Computed values

Al3ScGa2N4P2 (space group Cm), biaxial ε∥ = -1%, (001) plane
functional: HSE06 hybrid DFT
volume per atom: 14.1 Å3/atom

InGeS3 (space group P-31m)
functional: PBEsol+D3(BJ)
volume per atom: 21.2 Å3/atom

Li2GeBr4 (space group I4/mmm)
functional: DFT (PBEsol)
volume per atom: 28.6 Å3/atom

YPd2Zn3 (space group P6/mmm)
functional: HSE06 hybrid DFT
volume per atom: 17.3 Å3/atom